{"formula": "m-hafnium oxide", "case": "Ti-F pair (Ti_Hf–F_O), charge 0, spin 1/2, on the O site with 3 Hf at a mean 2.08 Å, about C1 symmetry, nucleus: Hf with 7 O at 2.06 to 2.26 Å, 3.33 Å from the atom with the most spin", "xc": "r2SCAN on HSE06 geometries", "remark": "hardly checked against measurements for such a metal; the isotropic part lacks core polarization", "A_iso(¹⁷⁷Hf) [MHz]": 9.46, "¹⁷⁷Hf dipolar HFC A_dip (A∥ = A_iso + 2A_dip) [MHz]": 0.22}